Calculated properties

K2Au3 (Immm), (100) surface, 4.8 Å film by optB86b-vdW (remark: doubtful) -> electronic DOS in a window of about ±0.2 eV centered on the Fermi energy 0.299 states/eV per atom
Ni2SSe (P4mm) by DFT-LDA -> electronic DOS in a window of about ±0.2 eV centered on the Fermi energy 1.173 states/eV per atom, mean Fermi speed 3.158 10⁵ m/s
(010) NiTi martensite surface, 6.0 Å thick film by r2SCAN+rVV10 -> electronic DOS in a window of about ±0.2 eV centered on the Fermi energy 1.172 states/eV per atom
(001) RhSi surface (No. 14), 5.1 Å thick film by DFT (PBEsol) -> electronic DOS in a window of about ±0.2 eV centered on the Fermi energy 0.454 states/eV per atom